Ar on Ta's site at the 1/2⟨111⟩ screw dislocation in Ta (Im-3m) (Burgers vector 1/2⟨111⟩, line along ⟨111⟩, one defect per 8.5 Å of line) was studied in GGA-PBEsol, where its distance between Ar and its closest neighboring atom in the bulk equals 2.61 Å and its Lowdin charge of Ar, bulk equals 0.53 e.